Calculated properties

- 2H-MoSSe: PBE+D3(BJ) total energy minus that of the P-6m2 configuration in which 35% of pairs are unlike -5.667 meV atom⁻¹